Computed values

bare Ta(110) surface, surface Ta atom (bonded to 10 Ta, and to O and Ru of the adsorbate; 0.1 Å above the adsorbate-free surface's top heavy atom) beside reacted RuO4 (split into ORu (on Ta) and 3 × O (on Ta)), surface coverage 0.81 nm⁻² by RPBE ΔSCF on r2SCAN+rVV10 geometries (remark: its lab check passed, but had no case like this; other products may be lower) => binding energy of the Ta 4f7/2 photoemission line (zero at the Fermi level, calibrated using one measured line) 22.38 eV, Ta 4f7/2 BE shift from the substrate signal 0.82 eV